- gas-phase abstraction Rh(EtCp)(CO)2 + O → Rh(cyclo[C(CHCH3)CHCHCHCH])(CO)2 + OH: PW6B95-D3(BJ)//ωB97X-D3(BJ) (remark: the same calculation in ωB97M-V missed its lab check on activation energies) TS enthalpy relative to isolated reactants (triplet surface, T = 298 K) -48.8 kJ mol⁻¹
- Br/Si(111), coverage 1.3 Br nm⁻², adsorbed on the clean 2×2 adatom/rest-atom reconstruction, reaction 1/2 Br2(g) → Br(surface), surface area of 1.53 nm² per cell: rev-vdW-DF2//r²SCAN+rVV10 (remark: r2SCAN+rVV10 missed its lab check on metals) coverage-averaged reaction energy, 0 → this coverage -2.18 eV
- La₂Si₂O₇ (amorphous), reaction Si-O + HF → Si-F + H-O of one molecule with one Si-O bond, for one representative 1.66 Å Si–O bond, attacked Si coordinated by 4 O, leaving O by 2 Si, Si–O–Si angle 118°: PBE0-D3(BJ) on r²SCAN+rVV10 geometries (remark: not checked against measurements; a learned potential made the glass; other bonds change too; the search is unsure in glasses with a metal) E(pre-reaction complex) − E(empty glass) − E(free molecule) 0.18 eV
- Ta (space group P42/mnm), Zn migration by the interstitial mechanism: DFT (r2SCAN) Bader charge on Zn at the saddle point -0.98 e, magnetic moment of Zn at the transition state 0 Bohr magnetons, saddle-point relaxation volume 19.1 Å3, shortest Zn-Ta interatomic distance at the saddle point 2.34 angstrom
- orthorhombic antipolar HfO₂ (space group No. 61, Pbca) containing neodymium on 6.25% of its cation sites and charge-balancing oxygen vacancies on 1.56% of its O sites, Hf₃₀Nd₂O₆₃ SQS supercell, one configuration, matched to the polar phase's (111) plane at +2% biaxial strain, own lowest-energy orientation: HSE06 on r²SCAN+rVV10 geometries (remark: not checked against measurements) energy referenced to the polar Pca21 film -13.5 meV per formula unit
- SiC (space group F-43m), interstitial Li at the C core of the 30° Shockley partial, Burgers vector 1/6⟨112⟩, line along ⟨110⟩, glide plane (111), core structure: glide set, with its core atoms paired along the line, one defect per 12.3 Å of line: DFT (r2SCAN) shortest interatomic distance from Li in the bulk crystal (charge state +1) 1.89 angstrom, Löwdin charge of Li in the bulk, charge state +1 0.78 e
- α-quartz GeO₂ (space group P3₁21), pair made of Al incorporated on the Ge sublattice and F incorporated on the O sublattice, q = 0: DFT (r2SCAN) (remark: such values missed their lab check) initial-state Ge 2p core-level shift (CLS) in binding energy vs. pristine bulk, mean over 2 atoms 3.5 Å from the defect centre -0.35 eV, initial-state shift in O 1s core-electron binding energy (ΔCEBE) from its perfect-crystal value, for a single atom 3.6 Å from the defect center 0.46 eV, initial-state shift in O 1s core-electron binding energy (ΔCEBE) from its perfect-crystal value, for a single atom 3.7 Å from the defect center 0.50 eV, initial-state shift in O 1s core-electron binding energy (ΔCEBE) from its perfect-crystal value, for a single atom 3.8 Å from the defect center 0.06 eV, initial-state shift in O 1s core-electron binding energy (ΔCEBE) from its perfect-crystal value, for a single atom 4.1 Å from the defect center -0.01 eV
- monoclinic ZrO₂, pair made of Sr incorporated on the Zr sublattice and an O-site vacancy, charge +1, spin 1/2, on the O site with 3 Zr at a mean 2.09 Å, about C1 symmetry, nucleus: O with 4 Zr at 2.17 to 2.27 Å, 2.82 Å from the atom with the most spin: r²SCAN on HSE06 geometries (remark: this charge is never the stable one) electric quadrupole interaction constant eQV_zz/h of O-17 -0.93 MHz, N↑ − N↓ in the atom's Voronoi cell 0.024 electrons